{"formula": "Zn2Ir3Sr2", "sg": "C2/m", "xc": "r2SCAN", "resistivity–mean free path product along the worst axis [×10⁻¹⁶ Ω m²]": 62.4}
{"formula": "Cs2LiFeC6N6", "sg": "Fm-3m", "xc": "r2SCAN", "band gap pressure coefficient [meV/GPa]": -59.6, "computed hydrostatic deformation potential of the gap (dE_g/dlnV) [eV]": 1.65, "computed volume deformation potential of the minimum direct band gap [eV]": 0.82, "d ln M/d ln V": 0.05, "bulk modulus of elasticity [GPa]": 27.7}